Calculated properties

- CoNiSi2 in Pmn2_1, #31: MACE-MPA-0 (machine-learned potential) enthalpy of formation -0.54 eV per atom
- Pb2STe in Cm, #8: r2SCAN meta-GGA enthalpy of formation -0.57 eV per atom
- ZrSnHf2Si2O12 in C2, #5: r2SCAN meta-GGA (remark: doubtful: it includes the strain energy of another functional's geometry) enthalpy of formation -3.00 eV per atom
- Mo2S3Se in P2_1/m, #11, 2D slab, layer count 1: r²SCAN+D3(BJ) enthalpy of formation -0.90 eV per atom